DFT results

crystal	symmetry	case	theory	CO adsorption energy (HSE06+D4) [eV]
trigonal Ba3MnO9Ta2(0001) slab	P-3m1	slab: large	the study of adsorption in HSE06+D4 (starting from r2SCAN's structures)	-0.60